According to a collision-limit estimate on ωB97M(2)//PBE0-D3(BJ), the gas-phase reaction PMe2(SiMe3) → PMe2 + SiMe3 (remark: not checked against measurements) has an upper-limit estimate of log10(k_∞ / s⁻¹) at T = 200 °C of -14.4, an upper-limit estimate of log10(k_∞ / s⁻¹) at T = 300 °C of -8.5 and an upper-limit estimate of log10(k_∞ / s⁻¹) at T = 400 °C of -4.5.
According to a collision-limit estimate on ωB97M(2)//PBE0-D3(BJ), the gas-phase reaction Zr(NH2)2(NMe2)2 → Zr(NH2)2(NMe2) + NMe2 (remark: not checked against measurements) has an upper-limit estimate of log10(k_∞ / s⁻¹) at T = 200 °C of -21.2, an upper-limit estimate of log10(k_∞ / s⁻¹) at T = 300 °C of -14.2 and an upper-limit estimate of log10(k_∞ / s⁻¹) at T = 400 °C of -9.2.
According to a collision-limit estimate on ωB97M-V//PBE0-D3(BJ), the gas-phase reaction PH2(hmds) → PH2 + hmds (hmds: bis(trimethylsilyl)amido) (remark: not checked against measurements) has an upper-limit estimate of log10(k_∞ / s⁻¹) at T = 200 °C of -17.7, an upper-limit estimate of log10(k_∞ / s⁻¹) at T = 300 °C of -11.2 and an upper-limit estimate of log10(k_∞ / s⁻¹) at T = 400 °C of -6.6.
At the a collision-limit estimate on ωB97M-V//PBE0-D3(BJ) level, the gas-phase reaction SiF3(OiPr) → SiF3 + OiPr (remark: not checked against measurements) shows an upper-limit estimate of log10(k_∞ / s⁻¹) at T = 200 °C of -39.7, an upper-limit estimate of log10(k_∞ / s⁻¹) at T = 300 °C of -29.4 and an upper-limit estimate of log10(k_∞ / s⁻¹) at T = 400 °C of -22.2.
At the a collision-limit estimate on ωB97M(2)//PBE0-D3(BJ) level, the gas-phase reaction Si(CH2tBu)Cl3 → SiCl3 + CH2tBu (remark: not checked against measurements) shows an upper-limit estimate of log10(k_∞ / s⁻¹) at T = 200 °C of -22.2, an upper-limit estimate of log10(k_∞ / s⁻¹) at T = 300 °C of -14.8 and an upper-limit estimate of log10(k_∞ / s⁻¹) at T = 400 °C of -9.5.
At the a collision-limit estimate on PBE0-D3(BJ) level, the gas-phase reaction Ga(tfac) → Ga + tfac (tfac: trifluoroacetylacetonato) (remark: not checked against measurements) shows an upper-limit estimate of log10(k_∞ / s⁻¹) at T = 200 °C of -29.3, an upper-limit estimate of log10(k_∞ / s⁻¹) at T = 300 °C of -21.2 and an upper-limit estimate of log10(k_∞ / s⁻¹) at T = 400 °C of -15.5.
At the a collision-limit estimate on PBE0-D3(BJ) level, the gas-phase reaction La(Me-amd)3 → La(Me-amd)2 + Me-amd (Me-amd: N,N'-dimethylacetamidinato) (remark: not checked against measurements) shows an upper-limit estimate of log10(k_∞ / s⁻¹) at T = 200 °C of -28.7, an upper-limit estimate of log10(k_∞ / s⁻¹) at T = 300 °C of -20.3 and an upper-limit estimate of log10(k_∞ / s⁻¹) at T = 400 °C of -14.5.
According to a collision-limit estimate on PBE0-D3(BJ), the gas-phase reaction SnH3(NiPr2) → SnH3 + NiPr2 (remark: not checked against measurements) has an upper-limit estimate of log10(k_∞ / s⁻¹) at T = 200 °C of -6.6, an upper-limit estimate of log10(k_∞ / s⁻¹) at T = 300 °C of -2.2 and an upper-limit estimate of log10(k_∞ / s⁻¹) at T = 400 °C of 0.9.